First-principles data

Compound; Space group; Case; Functional; Remark; Result
gas-phase ligand-exchange reaction TiH3F + SiH4 → TiH4 + SiH3F; -; -; CCSD(T)//ωB97X-D3(BJ); "not checked against measurements; the saddle lies below the separated products; its basis overbinds saddles with such heavy atoms, so the barrier is probably too low"; enthalpy barrier at 298 K with respect to the free reactants on the singlet potential energy surface 87.8 kJ/mol
reaction Ni(tmeda)* → Ni* + tmeda* on Al-terminated Ni2Al3(10-11); -; tmeda: tetramethylethylenediamine; RPBE//rev-vdW-DF2; the surface itself rearranges; intrinsic activation energy of the surface step, from the adsorbed reactant 1.44 eV
tetragonal (P42/nmc) Hf0.5Zr0.5O2 with Ce on 12.5% of the cation sites; -; clamped to the polar phase's (111) plane at 0% biaxial strain, in its own lowest orientation, one quasi-random Hf14Zr14Ce4O64 cell; LDA; "the same calculation in r2SCAN+rVV10 missed its lab check; the tetragonal cell is distorted, and is tetragonal only on average"; total energy relative to the ferroelectric orthorhombic (Pca2_1) film 12.2 meV per formula unit
amorphous SiO2 with 4.1 OH per nm²; -; "etch step (*O)Si(OH)3 + H2O(g) + NH3(g) → *OH + NH3(g) + Si(OH)4(g) (H2O breaking the last Si-O back bond, with NH3 as the proton's relay; once the site has reacted with 2 H2O), at the Si that starts bonded to O at 1.60, O at 1.61, O at 1.63 and O at 1.64 Å, whose 1.63 Å bond breaks, 1.45 nm² cell"; r2SCAN+rVV10; "one patch of a glass that a learned potential made; one site of one small amorphous model; the reference surface relaxed to a lower form; the surface is metastable, as it has a lower form"; "calculated pre-reaction bandgap of the thin slab with surface states 6.34 eV; calculated band gap Eg of the thin slab after reaction (surface states included, any gas-phase product removed) 6.22 eV"
gas-phase dissociative ionization e⁻ + BMe3(thf) → BMe2(thf) + CH3⁺ + 2 e⁻; -; thf: tetrahydrofuran; PBE0-D3(BJ)//ωB97X-D3(BJ); not checked against measurements; thermochemical threshold at 0 K 14.06 eV
wurtzite AlN; P63mc; Si on Al's site next to a vacancy of Al, charge -1, spin 1/2, about C1 symmetry, nucleus: Al with 4 N at 1.87 to 1.90 Å, 1.87 Å from the atom with the most spin, the higher in isotropic coupling's size of 2 such; r2SCAN on HSE06 geometries; -; "²⁷Al quadrupolar coupling constant 3.89 MHz; Voronoi atomic spin population ρ -0.003 electrons"
Tm-doped tetragonal (P42/nmc) ZrO2 with Tm on 6.25% of cation sites and compensating vacancies on 1.56% of O sites; -; stress-free, one quasi-random Zr30Tm2O63 cell; r2SCAN+rVV10; not checked against measurements; "smallest pseudocubic lattice constant 5.094 angstrom; intermediate pseudocubic lattice parameter 5.099 angstrom; largest pseudocubic lattice parameter 5.179 angstrom"
Al(CH3)Cl* → AlCl* + CH3* on Al-terminated NiAl(100); -; -; rev-vdW-DF2; this method missed its lab check; intrinsic activation energy of the surface step, from the adsorbed reactant 0.45 eV
reaction Ti(N(CH3)2)2Cl2* → Ti(CH3NCH2)(N(CH3)2)Cl2* + H* on Al-terminated γ-TiAl(110) precovered with 7.3 Cl per nm²; -; 1.37 nm² cell; harmonic transition-state theory on rev-vdW-DF2; "this method missed its lab check on clean surfaces' barriers; the surface itself rearranges; the layer rearranges into a lower form than its reference; the layer has a lower arrangement that the search missed; the barrier may be too high, as the path starts above the reactants' lowest state; counts from the reactant's rearranged layer; the top may be too high, as its layer is in a higher form than the reactant's; the search may have missed a lower arrangement of the layer; may include a further rebuilding of the surface; the layer is metastable; the barrier may be too low, as DFT didn't follow the whole path; may be too fast, as any rise to the separated fragments isn't counted"; "log10 kf(200 °C) in s⁻¹ 0.5; log10 kf(300 °C) in s⁻¹ 2.0; log10 kf(400 °C) in s⁻¹ 3.1"
aqueous conversion of [Mn(C10H12N2O8)(H2O)]²⁻ (pentagonal bipyramidal, sextet, ligand bound by 2 amine N and 4 carboxyl O) to [Mn(C10H12N2O8)]²⁻ (octahedral, sextet, ligand bound by 2 amine N and 4 carboxyl O); -; "balanced by liquid water; ligand, in any protonation state: ethylenediaminetetraacetate"; LC-ωPBE-D3(BJ)/SMD//B3LYP-D4 with no outer waters; not checked against measurements; standard ΔG at 25 °C -8.1 kJ/mol
CH3C(CH2)OH adsorbed on Al/Cu-terminated η2-CuAl (001) (b < c < a axis convention); -; -; rev-vdW-DF2; this method missed its lab check; "adsorption energy E_ads (negative = bound) -1.71 eV; formation energy relative to CH4(g), H2O(g) and H2(g) 1.64 eV"
BCl3 adsorbed on bare amorphous Al2O3; -; coverage 0.90 per nm², reacted: split into BCl2 (on Al and O) and Cl (on Al), 1 B-Cl bond opened; rev-vdW-DF2//r2SCAN+rVV10; "not checked against measurements; one small patch, and a learned potential made the glass; other products may be lower"; ΔE_ads, reactive, from the gas phase (exothermic < 0) -2.96 eV
Si-site vacancy in the interface region of SiO2 on a 4H-SiC(1-100) substrate; -; 3.8 Å into the 4H-SiC from interface 2, at a site bonded to 4 C; r2SCAN; "one site in one model; shallow levels aren't counted; the defect moves or rebonds away from this site"; "equilibrium charge state for EF = E_VBM of 4H-SiC 2 e; thermodynamically stable charge state with the Fermi level at the 4H-SiC CBM -3 e"
clean (0001) surface of cobalt; -; "surface Co atom (bonded to 9 Co, and to S of the adsorbate; 0.1 Å above the adsorbate-free surface's top heavy atom; one of 2 alike) beside intact adsorbed PhSH, coverage 1.19 per nm²"; r2SCAN on r2SCAN+rVV10 geometries; at best metastable, as a reacted form is lower; "Q_Bader of Co (ground state) 0.04 e; final-state Bader charge of Co, including the core-hole charge -0.05 e; ground-state spin moment on the cobalt atom 1.70 μ_B; spin magnetic moment localised on the cobalt site with the core-level vacancy present 0.45 μ_B"
dissociation of adsorbed HCOOH into adsorbed HCO and OH on Rh(211) with 1.7 ethylcyclopentadienyl (EtCp) per nm² already adsorbed; -; 1.78 nm² cell; harmonic transition-state theory on optB88-vdW//rev-vdW-DF2; the same calculation in rev-vdW-DF2 missed its lab check on clean surfaces' barriers; "log10 kf(200 °C) in s⁻¹ 6.4; log10 kf(300 °C) in s⁻¹ 7.4; log10 kf(400 °C) in s⁻¹ 8.1; log10 of the reverse rate constant in s⁻¹ at 300 °C, per site at unit coverages 2.2"
amorphous In-Ga-Zn-O (In:Ga:Zn = 1:3:6); -; Zn atom (bonded to 4 O at 1.92 to 2.00 Å), defect-free, quenched sample 8; HSE06 on r2SCAN geometries; "such values missed their lab check; a learned potential made the glass"; ⁶⁷Zn quadrupolar coupling constant C_Q 24.2 MHz